Relaxed structures from a DFT study of CH2CH2I adsorbed on Rh(111) precovered with 1.3 hfac per nm²

They can include metastable forms and reference structures, such as a clean host or a free molecule. Learned potentials proposed many of the starting structures, and made any amorphous part.

A slab (C12F12H6IO4Rh100), relaxed in rev-vdW-DF2 with the first 50 atoms held:
135
Lattice="13.4753 0 0 -6.7377 11.67 0 0 0 25" pbc="T T F"
Rh 0 1.556 6
Rh 2.695 1.556 6
Rh 5.39 1.556 6
Rh 8.085 1.556 6
Rh 10.78 1.556 6
Rh -1.347 3.89 6
Rh 1.348 3.89 6
Rh 4.043 3.89 6
Rh 6.738 3.89 6
Rh 9.433 3.89 6
Rh -2.695 6.224 6
Rh 0 6.224 6
Rh 2.695 6.224 6
Rh 5.39 6.224 6
Rh 8.085 6.224 6
Rh -4.043 8.558 6
Rh -1.347 8.558 6
Rh 1.348 8.558 6
Rh 4.043 8.558 6
Rh 6.738 8.558 6
Rh -5.39 10.892 6
Rh -2.695 10.892 6
Rh 0 10.892 6
Rh 2.695 10.892 6
Rh 5.39 10.892 6
Rh 1.348 0.778 8.2
Rh 4.043 0.778 8.2
Rh 6.738 0.778 8.2
Rh 9.433 0.778 8.2
Rh 12.128 0.778 8.2
Rh 0 3.112 8.2
Rh 2.695 3.112 8.2
Rh 5.39 3.112 8.2
Rh 8.085 3.112 8.2
Rh 10.78 3.112 8.2
Rh -1.347 5.446 8.2
Rh 1.348 5.446 8.2
Rh 4.043 5.446 8.2
Rh 6.738 5.446 8.2
Rh 9.433 5.446 8.2
Rh -2.695 7.78 8.2
Rh 0 7.78 8.2
Rh 2.695 7.78 8.2
Rh 5.39 7.78 8.2
Rh 8.085 7.78 8.2
Rh -4.043 10.114 8.2
Rh -1.347 10.114 8.2
Rh 1.348 10.114 8.2
Rh 4.043 10.114 8.2
Rh 6.738 10.114 8.2
Rh 5.387 0.003 10.345
Rh -4.03 6.998 10.346
Rh 8.069 -0.001 10.407
Rh -1.343 2.336 10.352
Rh 1.357 2.331 10.366
Rh 4.039 2.337 10.356
Rh 6.735 2.341 10.372
Rh 9.412 2.318 10.366
Rh -2.691 4.664 10.352
Rh 0.009 4.68 10.399
Rh 2.691 4.668 10.363
Rh 5.413 4.651 10.392
Rh 8.085 4.661 10.36
Rh -1.349 6.973 10.415
Rh 1.34 7.004 10.371
Rh 4.048 6.995 10.359
Rh 6.758 6.997 10.397
Rh -5.386 9.342 10.364
Rh -2.691 9.332 10.353
Rh 0.001 9.327 10.356
Rh 2.669 9.321 10.391
Rh 5.388 9.335 10.359
Rh -6.729 11.665 10.361
Rh -4.027 11.665 10.429
Rh 4.04 11.658 10.371
Rh -0.027 1.576 12.508
Rh 5.355 1.602 12.507
Rh 10.785 1.564 12.515
Rh -1.341 3.875 12.512
Rh 4.053 3.916 12.513
Rh 9.474 3.873 12.548
Rh 2.718 6.23 12.509
Rh 5.397 6.228 12.518
Rh 8.093 6.29 12.545
Rh -4.041 8.586 12.503
Rh 4.024 8.552 12.523
Rh 2.695 10.893 12.52
Rh -0.008 10.964 12.533
Rh 2.67 1.594 12.634
Rh 8.098 1.569 12.581
Rh 1.371 3.894 12.607
Rh -2.725 6.227 12.587
Rh -0.007 6.229 12.592
Rh 6.712 8.528 12.554
Rh -1.383 8.555 12.551
Rh -5.356 10.913 12.558
Rh -2.665 10.913 12.595
Rh 5.345 10.919 12.565
Rh 6.762 3.906 12.776
Rh 1.336 8.578 12.754
O -1.263 10.632 14.242
O 9.345 5.959 14.251
C 9.157 4.592 14.465
C -1.052 9.269 14.468
O 7.801 1.843 14.573
C 2.017 2.034 14.643
O 0.363 6.535 14.579
C 1.682 3.452 14.666
C 7.705 4.292 14.681
C 0.407 8.991 14.666
I 6.695 10.09 14.708
C 7.147 2.973 14.776
C 0.994 7.683 14.762
H 1.194 1.353 14.897
H 2.475 4.127 15.009
H 2.965 1.731 15.11
H 0.691 3.731 15.052
H 7.15 5.093 15.186
H 0.955 9.809 15.152
F -2.084 4.522 15.347
F 3.005 6.498 15.346
F -3.284 9.105 15.349
F 5.245 1.676 15.418
C 10.114 4.115 15.572
C -1.978 8.799 15.602
C 5.953 2.792 15.722
F 10.135 2.775 15.713
F 5.093 3.844 15.714
C 2.209 7.547 15.694
F 2.991 8.653 15.723
F -1.904 7.481 15.833
F 9.737 4.643 16.766
F -1.648 9.439 16.756
F 6.399 2.648 16.991
F 1.784 7.316 16.956

A slab (C12F12H6IO4Rh100), relaxed in rev-vdW-DF2 with the first 50 atoms held:
135
Lattice="13.4753 0 0 -6.7377 11.67 0 0 0 25" pbc="T T F"
Rh 0 1.556 6
Rh 2.695 1.556 6
Rh 5.39 1.556 6
Rh 8.085 1.556 6
Rh 10.78 1.556 6
Rh -1.347 3.89 6
Rh 1.348 3.89 6
Rh 4.043 3.89 6
Rh 6.738 3.89 6
Rh 9.433 3.89 6
Rh -2.695 6.224 6
Rh 0 6.224 6
Rh 2.695 6.224 6
Rh 5.39 6.224 6
Rh 8.085 6.224 6
Rh -4.043 8.558 6
Rh -1.347 8.558 6
Rh 1.348 8.558 6
Rh 4.043 8.558 6
Rh 6.738 8.558 6
Rh -5.39 10.892 6
Rh -2.695 10.892 6
Rh 0 10.892 6
Rh 2.695 10.892 6
Rh 5.39 10.892 6
Rh 1.348 0.778 8.2
Rh 4.043 0.778 8.2
Rh 6.738 0.778 8.2
Rh 9.433 0.778 8.2
Rh 12.128 0.778 8.2
Rh 0 3.112 8.2
Rh 2.695 3.112 8.2
Rh 5.39 3.112 8.2
Rh 8.085 3.112 8.2
Rh 10.78 3.112 8.2
Rh -1.347 5.446 8.2
Rh 1.348 5.446 8.2
Rh 4.043 5.446 8.2
Rh 6.738 5.446 8.2
Rh 9.433 5.446 8.2
Rh -2.695 7.78 8.2
Rh 0 7.78 8.2
Rh 2.695 7.78 8.2
Rh 5.39 7.78 8.2
Rh 8.085 7.78 8.2
Rh -4.043 10.114 8.2
Rh -1.347 10.114 8.2
Rh 1.348 10.114 8.2
Rh 4.043 10.114 8.2
Rh 6.738 10.114 8.2
Rh -0.001 4.666 10.347
Rh 0.01 0.017 10.382
Rh 1.346 2.334 10.362
Rh 4.055 2.328 10.384
Rh 6.72 2.319 10.373
Rh 9.427 2.332 10.356
Rh 12.108 2.317 10.399
Rh 2.693 4.676 10.373
Rh 5.383 4.668 10.356
Rh 8.075 4.66 10.352
Rh 10.779 4.662 10.352
Rh -1.334 7.01 10.354
Rh 1.361 7.007 10.378
Rh 4.034 7 10.362
Rh 6.723 6.996 10.362
Rh 9.429 7.001 10.35
Rh -2.679 9.338 10.352
Rh 0.032 9.35 10.436
Rh 2.703 9.337 10.428
Rh 5.391 9.335 10.354
Rh 8.073 9.324 10.368
Rh -4.048 11.664 10.373
Rh -1.333 11.661 10.371
Rh 1.35 11.666 10.367
Rh 4.057 11.663 10.364
Rh 2.693 1.57 12.515
Rh -1.366 3.904 12.511
Rh 1.345 3.887 12.513
Rh 4.041 3.88 12.51
Rh 6.741 3.91 12.522
Rh 9.436 3.928 12.517
Rh -2.698 6.234 12.52
Rh -0.038 6.207 12.511
Rh 8.096 6.218 12.516
Rh -4.02 8.537 12.514
Rh -1.346 8.541 12.53
Rh 6.76 8.533 12.531
Rh 4.09 8.599 12.532
Rh -2.699 10.867 12.507
Rh 2.758 10.89 12.536
Rh 5.388 1.565 12.595
Rh 8.083 1.619 12.565
Rh 10.756 1.555 12.577
Rh 5.398 6.207 12.618
Rh 1.383 8.545 12.611
Rh -5.336 10.91 12.558
Rh 5.432 10.934 12.554
Rh 0.009 1.627 12.66
Rh 2.671 6.168 12.701
Rh 0.011 10.907 12.748
O 9.813 0.442 14.259
O 4.929 8.246 14.393
C 8.526 0.939 14.476
O 5.47 1.122 14.579
C 4.876 6.902 14.563
O 1.962 8.19 14.577
C -0.223 1.939 14.736
C 3.547 6.263 14.67
C 2.246 6.904 14.723
C 0.811 11.486 14.668
C -0.613 11.655 14.759
H 0.146 2.962 14.93
I 6.885 10.563 14.852
H 12.177 1.903 14.967
H 3.58 5.27 15.127
H 1.232 10.59 15.144
F -0.063 6.42 15.249
F 9.578 2.883 15.414
F -2.694 10.616 15.355
H 1.637 1.054 15.506
F 7.11 6.913 15.458
C 0.544 0.988 15.584
C 8.58 1.978 15.608
C 1.222 6.195 15.631
F 1.391 4.845 15.694
F 5.924 5.094 15.746
C 5.855 6.44 15.654
F -0.879 9.429 15.665
C -1.371 10.686 15.679
F 7.434 2.661 15.764
H 0.214 0.929 16.633
F 8.848 1.355 16.79
F 1.346 6.67 16.89
F 5.449 6.906 16.867
F -1.307 11.136 16.955

A slab (C12F12H6IO4Rh100), relaxed in rev-vdW-DF2 with the first 50 atoms held:
135
Lattice="13.4753 0 0 -6.7377 11.67 0 0 0 25" pbc="T T F"
Rh 0 1.556 6
Rh 2.695 1.556 6
Rh 5.39 1.556 6
Rh 8.085 1.556 6
Rh 10.78 1.556 6
Rh -1.347 3.89 6
Rh 1.348 3.89 6
Rh 4.043 3.89 6
Rh 6.738 3.89 6
Rh 9.433 3.89 6
Rh -2.695 6.224 6
Rh 0 6.224 6
Rh 2.695 6.224 6
Rh 5.39 6.224 6
Rh 8.085 6.224 6
Rh -4.043 8.558 6
Rh -1.347 8.558 6
Rh 1.348 8.558 6
Rh 4.043 8.558 6
Rh 6.738 8.558 6
Rh -5.39 10.892 6
Rh -2.695 10.892 6
Rh 0 10.892 6
Rh 2.695 10.892 6
Rh 5.39 10.892 6
Rh 1.348 0.778 8.2
Rh 4.043 0.778 8.2
Rh 6.738 0.778 8.2
Rh 9.433 0.778 8.2
Rh 12.128 0.778 8.2
Rh 0 3.112 8.2
Rh 2.695 3.112 8.2
Rh 5.39 3.112 8.2
Rh 8.085 3.112 8.2
Rh 10.78 3.112 8.2
Rh -1.347 5.446 8.2
Rh 1.348 5.446 8.2
Rh 4.043 5.446 8.2
Rh 6.738 5.446 8.2
Rh 9.433 5.446 8.2
Rh -2.695 7.78 8.2
Rh 0 7.78 8.2
Rh 2.695 7.78 8.2
Rh 5.39 7.78 8.2
Rh 8.085 7.78 8.2
Rh -4.043 10.114 8.2
Rh -1.347 10.114 8.2
Rh 1.348 10.114 8.2
Rh 4.043 10.114 8.2
Rh 6.738 10.114 8.2
Rh 6.741 2.335 10.346
Rh -0.003 4.667 10.347
Rh 2.695 4.665 10.349
Rh 5.396 4.673 10.35
Rh -2.687 9.333 10.346
Rh -0.002 0.007 10.387
Rh 1.341 2.325 10.369
Rh 4.064 2.317 10.397
Rh 9.419 2.333 10.41
Rh 12.122 2.321 10.366
Rh 8.088 4.675 10.37
Rh 10.761 4.65 10.37
Rh -1.35 6.997 10.353
Rh 1.347 7.02 10.384
Rh 4.047 7.012 10.354
Rh 6.765 6.995 10.394
Rh 9.433 6.996 10.362
Rh -5.373 9.324 10.392
Rh -0.007 9.311 10.41
Rh 2.689 9.343 10.371
Rh 5.401 9.34 10.358
Rh -4.05 11.668 10.37
Rh -1.347 11.661 10.351
Rh 1.35 11.66 10.358
Rh 4.024 11.654 10.393
Rh 2.706 1.585 12.521
Rh 8.075 1.623 12.532
Rh 10.785 1.556 12.519
Rh -1.33 3.898 12.508
Rh 1.354 3.904 12.515
Rh 4.032 3.914 12.519
Rh 6.701 3.936 12.504
Rh -2.657 6.204 12.548
Rh 0.017 6.206 12.514
Rh 2.706 6.216 12.52
Rh 5.373 6.237 12.523
Rh -4.038 8.621 12.542
Rh 4.065 8.554 12.51
Rh 6.735 8.559 12.521
Rh -2.703 10.939 12.503
Rh 5.382 10.904 12.531
Rh 5.41 1.583 12.602
Rh 9.448 3.899 12.585
Rh -1.382 8.561 12.588
Rh 1.334 8.551 12.586
Rh -5.401 10.925 12.578
Rh -0.04 10.888 12.552
Rh -0.005 1.594 12.688
Rh 8.1 6.24 12.765
Rh 2.681 10.901 12.758
O 6.832 1.297 14.241
O -2.802 8.277 14.256
C -2.992 6.909 14.466
C 0.294 11.602 14.469
O 9.094 4.162 14.572
O 1.656 8.856 14.57
C 9.029 6.612 14.679
C 1.75 11.308 14.669
C -0.17 1.79 14.775
C 8.453 5.3 14.768
C 2.312 9.988 14.762
H -0.194 2.88 14.973
H 12.328 1.371 15.063
H 9.043 0.444 15.166
H 8.478 7.412 15.188
I -5.496 10.725 15.169
F 6.46 4.087 15.321
F 4.288 8.753 15.347
H 1.931 1.639 15.394
F -0.765 6.836 15.361
F -1.931 11.494 15.373
C 0.938 1.216 15.601
C -2.04 6.428 15.574
C -0.633 11.146 15.607
F -2.02 5.083 15.706
C 7.232 5.139 15.688
F 6.441 6.24 15.723
C 3.512 9.808 15.703
F -0.598 9.823 15.823
F 4.315 10.904 15.76
H 0.734 1.208 16.683
F 6.466 0.092 16.766
F -2.427 6.944 16.771
F 7.653 4.904 16.953
F 3.07 9.572 16.958

A slab (C12F12H6IO4Rh100), relaxed in rev-vdW-DF2 with the first 50 atoms held:
135
Lattice="13.4753 0 0 -6.7377 11.67 0 0 0 25" pbc="T T F"
Rh 0 1.556 6
Rh 2.695 1.556 6
Rh 5.39 1.556 6
Rh 8.085 1.556 6
Rh 10.78 1.556 6
Rh -1.347 3.89 6
Rh 1.348 3.89 6
Rh 4.043 3.89 6
Rh 6.738 3.89 6
Rh 9.433 3.89 6
Rh -2.695 6.224 6
Rh 0 6.224 6
Rh 2.695 6.224 6
Rh 5.39 6.224 6
Rh 8.085 6.224 6
Rh -4.043 8.558 6
Rh -1.347 8.558 6
Rh 1.348 8.558 6
Rh 4.043 8.558 6
Rh 6.738 8.558 6
Rh -5.39 10.892 6
Rh -2.695 10.892 6
Rh 0 10.892 6
Rh 2.695 10.892 6
Rh 5.39 10.892 6
Rh 1.348 0.778 8.2
Rh 4.043 0.778 8.2
Rh 6.738 0.778 8.2
Rh 9.433 0.778 8.2
Rh 12.128 0.778 8.2
Rh 0 3.112 8.2
Rh 2.695 3.112 8.2
Rh 5.39 3.112 8.2
Rh 8.085 3.112 8.2
Rh 10.78 3.112 8.2
Rh -1.347 5.446 8.2
Rh 1.348 5.446 8.2
Rh 4.043 5.446 8.2
Rh 6.738 5.446 8.2
Rh 9.433 5.446 8.2
Rh -2.695 7.78 8.2
Rh 0 7.78 8.2
Rh 2.695 7.78 8.2
Rh 5.39 7.78 8.2
Rh 8.085 7.78 8.2
Rh -4.043 10.114 8.2
Rh -1.347 10.114 8.2
Rh 1.348 10.114 8.2
Rh 4.043 10.114 8.2
Rh 6.738 10.114 8.2
Rh 2.682 0.003 10.349
Rh 12.12 2.341 10.344
Rh 8.092 4.661 10.348
Rh -2.689 9.338 10.346
Rh 0.002 0.01 10.391
Rh 5.396 0.022 10.383
Rh 8.083 0.014 10.376
Rh 1.329 2.328 10.385
Rh 4.03 2.334 10.354
Rh 6.743 2.335 10.355
Rh 9.423 2.325 10.39
Rh -2.691 4.666 10.357
Rh 0 4.683 10.377
Rh 2.711 4.651 10.397
Rh 5.399 4.663 10.366
Rh -4.032 6.998 10.366
Rh -1.336 7.005 10.354
Rh 1.337 6.996 10.375
Rh 4.036 6.998 10.354
Rh 6.743 7 10.355
Rh -5.371 9.331 10.41
Rh 2.66 9.328 10.393
Rh 5.388 9.337 10.35
Rh -0.008 9.352 10.419
Rh 4.034 11.666 10.359
Rh 10.764 1.545 12.545
Rh 5.328 1.561 12.486
Rh -1.355 3.886 12.524
Rh 1.347 3.899 12.518
Rh 9.425 3.924 12.505
Rh 2.725 6.218 12.515
Rh 8.064 6.222 12.518
Rh 5.386 6.252 12.518
Rh 6.719 8.544 12.528
Rh -1.372 8.622 12.509
Rh 4.036 8.556 12.52
Rh -2.703 10.899 12.5
Rh 2.712 10.885 12.521
Rh 5.369 10.858 12.514
Rh 2.634 1.567 12.558
Rh 4.033 3.872 12.594
Rh 6.742 3.937 12.602
Rh -2.717 6.205 12.599
Rh -4.036 8.542 12.578
Rh 1.32 8.564 12.603
Rh -5.44 10.874 12.579
Rh -0.012 10.95 12.582
Rh -0.039 1.559 12.698
Rh 8.109 1.592 12.733
Rh 0 6.191 12.701
O 5.007 2.682 14.259
O -2.438 8.297 14.296
C 12.085 2.313 14.408
O 6.51 0.054 14.498
C 6.238 3.235 14.516
C -2.296 6.958 14.525
O 0.629 8.282 14.535
H 11.125 1.79 14.622
H -1.482 3.396 14.638
C 7.5 0.91 14.722
C 7.421 2.356 14.675
C -0.946 6.365 14.657
C 0.357 6.996 14.7
I -3.948 11.57 14.708
C -0.189 1.645 14.804
H -0.275 0.634 15.211
H 0.625 2.247 15.218
H 8.244 2.865 15.183
H -0.972 5.396 15.162
F 2.659 6.561 15.256
F 2.346 10.835 15.26
F 5.154 5.196 15.393
F 8.981 6.984 15.473
C 6.114 4.275 15.639
F 1.243 4.933 15.633
C 1.379 6.289 15.612
C -3.249 6.497 15.636
C 8.528 0.321 15.706
F 10.149 5.138 15.713
F 7.273 4.932 15.858
F 9.554 1.171 15.993
F 5.776 3.653 16.801
F -2.805 6.931 16.844
F 7.911 0.041 16.872
F 1.219 6.723 16.881
